Computed values

Calculations on the reaction TiI4 → TiI3* + I* on Ru(0001) (clean surface) (supercell area of 1.01 nm²) with r2SCAN+rVV10 (remark: not checked against measurements; other bonds change too) yield a reaction energy with the products still adsorbed, referenced to the separated reactants of -6.61 eV.
Calculations on the decomposition of surface-bound CHNH to surface-bound HCN and hydrogen adatom on Mo(321) with rev-vdW-DF2 (remark: not checked against measurements) yield a ΔE_rxn (species adsorbed separately) of -0.79 eV.